Calculated properties

crystal  system  theory  remark  pre-reactive complex energy relative to the separated reactants (free molecule and empty glass) [eV]
non-crystalline TeO2  reaction Te-O + H2O → Te-OH + H-O of one molecule with one Te-O bond, local geometry of one site selected for a low transition state: Te–O 2.11 Å, Te–O–Te 125°, 4 O nearest neighbours at the attacked Te, 2 Te at the leaving O  r2SCAN+rVV10  not checked against measurements; a learned potential made the glass  -0.54
Si40C44H60 model of a-SiC:H at 42 at% H  reaction Si-CH3 + H2S → Si-SH + CH4 of one molecule with one Si-CH3 bond, one 1.87 Å bond selected for a low-lying TS, attacked Si [1 H, 3 C], leaving C [3 H, 1 Si], angles 107°, 112°, 114° to the bond  rev-vdW-DF2 on r2SCAN+rVV10 geometries  not checked against measurements; the glass is a bond-switching model  0.00
densified amorphous SiO2  reaction Si-O + HCl → Si-Cl + H-O of one molecule with one Si-O bond, at one 1.64 Å bond picked for a low transition state, with the attacked Si bonded to 4 O, and the leaving O to 2 Si at an angle of 133° to the bond  PBE0-D3(BJ) on r2SCAN+rVV10 geometries  not checked against measurements; the glass is a bond-switching model  0.06
amorphous HfSiO4  reaction Si-O + H2S → Si-SH + H-O of one molecule with one Si-O bond, at one 1.63 Å bond picked for a low transition state, with the attacked Si bonded to 4 O, and the leaving O to 1 Si and 1 Hf at an angle of 121° to the bond  r2SCAN+rVV10  not checked against measurements; a learned potential made the glass; other bonds change too; the search is unsure in glasses with a metal  -0.62
amorphous silicon oxycarbide with 9% C and no H (modelled as Si42C10O64)  reaction Si-O + HBr → Si-Br + H-O of one molecule with one Si-O bond, at one 1.67 Å bond picked as typical, with the attacked Si bonded to 3 O and 1 C, and the leaving O to 2 Si at an angle of 131° to the bond  rev-vdW-DF2 on r2SCAN+rVV10 geometries  not checked against measurements; the glass is a bond-switching model  -0.49
non-crystalline Si2N2O  reaction Si-O + CH3OH → Si-OCH3 + H-O of one molecule with one Si-O bond, for one representative 1.61 Å Si–O bond, attacked Si coordinated by 3 O and 1 N, leaving O by 2 Si, Si–O–Si angle 114°  PBE0-D3(BJ) on r2SCAN+rVV10 geometries  not checked against measurements; a learned potential made the glass  1.29
non-crystalline As2Se3  reaction As-Se + HCl → As-Cl + H-Se of one molecule with one As-Se bond, a single typical 2.41 Å bond between the attacked As (bound to 3 Se) and the leaving Se (bound to 2 As, bond angle 93°)  PBE0-D3(BJ) on r2SCAN+rVV10 geometries  not checked against measurements; a learned potential made the glass  0.89
non-crystalline GeSe  reaction Ge-Se + HCl → Ge-Cl + H-Se of one molecule with one Ge-Se bond, one typical 2.4 Å bond, attacked Ge coordination: 2 Se + 2 Ge, leaving Se coordination: 2 Ge, angle at leaving Se: 96°  PBE0-D3(BJ) on r2SCAN+rVV10 geometries  not checked against measurements; a learned potential made the glass  -0.03
non-crystalline Al3O3N  reaction Al-O + NH3 → Al-NH2 + H-O of one molecule with one Al-O bond, one representative 1.77 Å bond, attacked Al coordinated by 3 O and 1 N, leaving O by 3 Al at 112° and 114° to that bond  rev-vdW-DF2 on r2SCAN+rVV10 geometries  not checked against measurements; a learned potential made the glass; other bonds change too; the search is unsure in glasses with a metal  0.94
non-crystalline La2Si2O7  reaction Si-O + NH3 → Si-NH2 + H-O of one molecule with one Si-O bond, at one 1.63 Å bond of the attacked SiO4 unit, selected for low transition-state energy, the leaving O bound to 1 Si and 2 La at 100° and 130° from the bond  r2SCAN on r2SCAN+rVV10 geometries  not checked against measurements; a learned potential made the glass; other bonds change too; the search is unsure in glasses with a metal; includes a lasting rearrangement of the glass  -0.20
non-crystalline GeO2  reaction Ge-O + HCl → Ge-Cl + H-O of one molecule with one Ge-O bond, local geometry of one site selected for a low transition state: Ge–O 1.75 Å, Ge–O–Ge 119°, 4 O nearest neighbours at the attacked Ge, 2 Ge at the leaving O  PBE0-D3(BJ) on r2SCAN+rVV10 geometries  not checked against measurements; a learned potential made the glass  -0.44
a-SiOCN (11 at.% H, Si40O40N18C10H14 supercell)  reaction Si-C + CH3OH → Si-OCH3 + H-C of one molecule with one Si-C bond, Si–C scission at a site chosen as representative, 1.88 Å bond, target Si bound to 2 O, 1 N and 1 C, leaving-group C to 2 H and 2 Si at 106°, 106° and 129° to the cleaved bond  r2SCAN on r2SCAN+rVV10 geometries  not checked against measurements; the glass is a bond-switching model  0.40
organosilicate glass (SiCOH) with CH2 as a quarter of its bridges (modelled as Si32C16O48H32)  reaction Si-O + H2S → Si-SH + H-O of one molecule with one Si-O bond, at one 1.62 Å bond picked as typical, with the attacked Si bonded to 4 O, and the leaving O to 2 Si at an angle of 136° to the bond  rev-vdW-DF2 on r2SCAN+rVV10 geometries  not checked against measurements; the glass is a bond-switching model  0.43
trigonally bonded (sp²) a-BN  reaction B-N + HCl → B-Cl + H-N of one molecule with one B-N bond, breaking one 1.44 Å bond, chosen for its low saddle-point energy, between an attacked B with 3 N ligands and a leaving N linking 3 B at 106° and 112° to the bond  r2SCAN on r2SCAN+rVV10 geometries  not checked against measurements; the glass is a bond-switching model  -0.22
OSG network (SiCOH) of composition Si30C10O55H30 with a third as many CH3 groups as silicon atoms  reaction Si-O + CH3OH → Si-OCH3 + H-O of one molecule with one Si-O bond, a single typical 1.6 Å bond between the attacked Si (bound to 4 O) and the leaving O (bound to 2 Si, bond angle 147°)  r2SCAN+rVV10  not checked against measurements; the glass is a bond-switching model  -0.41
amorphous La2O3  reaction La-O + H2 → La-H + H-O of one molecule with one La-O bond, at one 2.44 Å bond picked for a low transition state, with the attacked La bonded to 6 O, and the leaving O to 4 La at angles of 90°, 119° and 137° to the bond  r2SCAN+rVV10  not checked against measurements; a learned potential made the glass; the search is unsure in glasses with a metal  0.01
amorphous SiO2 containing one OH for every six silicon atoms (simulated as Si36O75H6)  reaction Si-OH + HBr → Si-Br + H2O of one molecule with one Si-OH bond, cleavage of one 1.62 Å bond chosen for a low-lying transition state, between an attacked Si bonded to 4 O and a leaving O bonded to 1 H and 1 Si with a bond angle of 124°  PBE0-D3(BJ) on r2SCAN+rVV10 geometries  not checked against measurements; the glass is a bond-switching model  -0.08
amorphous GeS2  reaction Ge-S + H2 → Ge-H + H-S of one molecule with one Ge-S bond, at one 2.25 Å bond picked for a low transition state, with the attacked Ge bonded to 4 S, and the leaving S to 2 Ge at an angle of 104° to the bond  r2SCAN on r2SCAN+rVV10 geometries  not checked against measurements; a learned potential made the glass; other bonds change too; the molecule is no longer intact at the start; includes a lasting rearrangement of the glass  -0.06
organosilicate glass (SiCOH) with one methyl group to each Si (modelled as Si22C22O33H66)  reaction Si-O + CH3OH → Si-OCH3 + H-O of one molecule with one Si-O bond, at one 1.62 Å bond picked as typical, with the attacked Si bonded to 3 O and 1 C, and the leaving O to 2 Si at an angle of 132° to the bond  PBE0-D3(BJ) on r2SCAN+rVV10 geometries  not checked against measurements; the glass is a bond-switching model  -0.49
non-crystalline GeSe2  reaction Ge-Se + NH3 → Ge-NH2 + H-Se of one molecule with one Ge-Se bond, at one 2.4 Å bond picked for a low product, with the attacked Ge bonded to 4 Se, and the leaving Se to 1 Se and 1 Ge at an angle of 108° to the bond  r2SCAN+rVV10  not checked against measurements; a learned potential made the glass  0.29
a-SiO_x with x = 1.75 (simulation cell: Si40O70)  reaction Si-O + H2 → Si-H + H-O of one molecule with one Si-O bond, a single typical 1.61 Å bond between the attacked Si (bound to 4 O) and the leaving O (bound to 2 Si, bond angle 123°)  PBE0-D3(BJ) on r2SCAN+rVV10 geometries  not checked against measurements; the glass is a bond-switching model  -0.11
non-crystalline SnO2  reaction Sn-O + NH3 → Sn-NH2 + H-O of one molecule with one Sn-O bond, breaking one 2.05 Å bond, chosen for its low saddle-point energy, between an attacked Sn with 5 O ligands and a leaving O linking 3 Sn at 106° and 126° to the bond  r2SCAN on r2SCAN+rVV10 geometries  not checked against measurements; a learned potential made the glass; other bonds change too; the search is unsure in glasses with a metal  -0.02
B/P co-doped amorphous silica (3 B and 2 P per 14 Si, Si28B6P4O75 supercell)  reaction P=O + HCl → P(Cl)-OH of one molecule with one P=O bond, for one 1.45 Å P=O bond giving a low transition state and a low product, where the attacked P has 4 O nearest neighbours and the double-bonded O has 1 P  r2SCAN on r2SCAN+rVV10 geometries  not checked against measurements; the glass is a bond-switching model  -0.33
silicon-rich amorphous SiN:H containing 13 at.% hydrogen (modeled as Si52N56H16)  reaction Si-Si + H2 → Si-H + H-Si of one molecule with one Si-Si bond, one 2.37 Å bond picked to give a low product, attacked Si with 3 N + 1 Si and leaving Si with 3 N + 1 Si at 98°/98°/117° to the bond  PBE0-D3(BJ) on r2SCAN+rVV10 geometries  not checked against measurements; the glass is a bond-switching model  -0.12
non-crystalline WO3  reaction W-O + H2S → W-SH + H-O of one molecule with one W-O bond, at one 1.7 Å bond picked for a low transition state, with the attacked W bonded to 4 O, and the leaving O to 1 W  PBE0-D3(BJ) on r2SCAN+rVV10 geometries  not checked against measurements; a learned potential made the glass; other bonds change too; its cells are open ones, with large voids; the search is unsure in glasses with a metal  -0.77
non-crystalline SiCN hydrogenated to 21 at.% H (cell formula Si46N32C26H28)  reaction Si-H + H2 → Si-H + H2 of one molecule with one Si-H bond, site: 1.46 Å Si–H bond selected for low product energy, Si coordinated by 1 H, 2 N and 1 C, leaving H by 1 Si  rev-vdW-DF2 on r2SCAN+rVV10 geometries  not checked against measurements; the glass is a bond-switching model; this glass's gap and easiest reactions may be those of defects  -0.18
a-SiBCN (8 at.% H, Si28B24N54C8H10 supercell)  reaction Si-C + CH3OH → Si-OCH3 + H-C of one molecule with one Si-C bond, a single typical 1.9 Å bond between the attacked Si (bound to 3 N, 1 C) and the leaving C (bound to 2 B, 2 Si, angles to the bond 99°, 107°, 119°)  r2SCAN+rVV10  not checked against measurements; the glass is a bond-switching model; other bonds change too; this glass's gap and easiest reactions may be those of defects  -1.14
fluorosilicate glass (SiOF) with 7% F (modelled as Si36F8O68)  reaction Si-O + H2S → Si-SH + H-O of one molecule with one Si-O bond, at one 1.63 Å bond picked for a low transition state, with the attacked Si bonded to 4 O, and the leaving O to 2 Si at an angle of 132° to the bond  PBE0-D3(BJ) on r2SCAN+rVV10 geometries  not checked against measurements; the glass is a bond-switching model  -0.48
amorphous hydrogenated silicon with 10 at.% hydrogen content (simulated as H12Si108)  reaction Si-H + H2S → Si-SH + H2 of one molecule with one Si-H bond, at a representative 1.49 Å bond whose attacked Si binds 1 H and 3 Si and whose leaving H binds 1 Si  r2SCAN on r2SCAN+rVV10 geometries  not checked against measurements; a learned potential made the glass; other bonds change too; some cells of the glass have a lower form  1.80